First-principles data

At the r2SCAN on r2SCAN+rVV10 geometries level, a surface O atom (bonded to H and 2 Ir; donating an H bond to I; 0.5 Å above the adsorbate-free surface's top heavy atom) beside reacted HI (split into I (on Ir) and H (on O)) on Ir(111) with a quarter monolayer of O adsorbed at fcc hollows in a (2×2) pattern (adsorbate coverage of 0.98 per nm²) (remark: other products may be lower) shows an O Bader charge (ground state) of -1.02 e and a final-state Bader charge of O, including the core-hole charge of -0.78 e. According to PBEsol on r2SCAN+rVV10 geometries, a free-standing (101) film of 8 cation layers cut from polar orthorhombic (Pca21) HfO2 (polar axis c, with 3 H2O taken up on each face per 36 Å² cell) (remark: not checked against measurements) has an energy of the parent bulk crystal relative to the bulk monoclinic (P21/c) phase of 60.0 meV per cation.